Ag₂SiS₃ in P2₁/c, ε_biax = +2% in the (001) plane by DFT-PBEsol → mean electron mass 0.22 m_e
WRu₃CoSi₅ in P4mm, ε_biax = -1.2% in the (001) plane by DFT-PBEsol → volume 12.1 Å³/atom
RbLiGeF₆ in P312 by BEEF-vdW → volume 16.5 Å³/atom
YSc2In2N5 in R3m, +1.5% uniaxial strain along [0001], other dimensions held by DFT-r2SCAN → mean distance to the nearest neighbour 2.321 Å, shortest distance from In to its first shell of neighbours 2.338 Å, longest distance from In to its first shell of neighbours 2.358 Å
Mg₂La₂Sb₂N in I4/mmm by DFT-PBEsol → lowest optical phonon at the zone centre (negative if imaginary) 71.05 cm⁻¹
Ti₁₂HfIn₃ in Imm2 by rMS-RPBEl → density of states within about 0.4 eV of the Fermi level 1.162 states/eV per atom
Ca₂In in P6̄2m by PET-OMAD-S (machine-learned potential) → energy of formation -0.38 eV/atom
Rb₂TlScCl₆ in P4/mmm by DFT-r2SCAN → calculated band gap 0.00 eV
Li₂O in I4₁/amd by N12 → calculated smallest direct gap 1.025 eV
Rb₂FeF₅ in P4/mmm, ε_[001] = -3%, uniaxial by DFT-r2SCAN → net moment 0.00 μB/atom
Sc₂Hf₃Fe in P6₃/mmc by DFT-r2SCAN → energy of formation 0.17 eV/atom
Na₃PTe₄ in Pmn2₁ by MS0 → mean electron mass 0.96 m_e
LiGeBiSe3 in Cm by DFT-PBEsol → volume 23.0 Å³/atom
C₁₄H₁₂F₄Br₂N₂ in P2₁/c by DFT (LDA) → mean electron mass 1.80 m_e
ZrTa₂SnSe₈ in P2/m by r²SCAN+rVV10 → density 6.720 g/cm³, mean distance to the nearest neighbour 2.606 Å, lattice constant a 8.938 Å, lattice constant b 3.661 Å, lattice constant c 9.114 Å, β of the conventional cell 94.20 °
Li₄Sr₄Bi₃Sb in I4mm by DFT-r2SCAN → volume 29.0 Å³/atom
MoCl4 in Cmmm by rev-vdW-DF2 → volume 22.9 Å³/atom
Fe₂NiSn₃ in Cmmm by DFT-r2SCAN → energy of formation 0.04 eV/atom
Cs₂CaZn₂S₄ in C2/m, with the lattice vectors of Cs₂CaCd₂S₄ by DFT-PBEsol → bulk modulus 19 GPa
PbAl₂ZrO₆ in R32 by DFT-PBEsol → lowest optical phonon at the zone centre (negative if imaginary) -230.8 cm⁻¹
TaMo₆Cr in Cm by HSE12s → density of states within about 0.4 eV of the Fermi level 0.417 states/eV per atom
CaCu3InS4 in Ama2 by r²SCANh → calculated smallest direct gap 1.876 eV, median energy of the optical transitions 5.831 eV
Cd₆SSe₂Te₃ in Pmm2 by N12 → bulk modulus 44 GPa
Mg₃Al₂Se₆ in R3 by DFT-r2SCAN → calculated smallest direct gap 2.779 eV